Task: estimate the PBE+D3(BJ) result for a two-dimensional (2D) nanosheet of monoclinic SbP2 (P21/m) (2 monolayers).
Answer: cleavage energy Ecl 0.90 J/m^2